Calculated properties

[r²SCAN] Ti2ZnN (P63/mmc): computed electronic band gap = 0.00 eV
[r²SCAN+rVV10] CoC5H5O4NS·3H2O (P21): computed electronic band gap = 1.72 eV
[r²SCAN] stannite-type InZn2CuS4: computed electronic band gap = 1.19 eV
[HSE] triclinic MoLiS2 (P-1): computed electronic band gap = 1.62 eV
[r²SCAN] MnFe3Al4 (I4/mmm): computed electronic band gap = 0.00 eV
[r²SCAN] cubic WRb2Br6 (Fm-3m): computed electronic band gap = 0.32 eV
[HSE] wurtzite zinc sulfide (P63mc): computed electronic band gap = 3.44 eV; vs observed: band gap = 3.91 eV (2H, 2 K, gap at Gamma)
[HSE] SrBr2 (Pnma): computed electronic band gap = 5.64 eV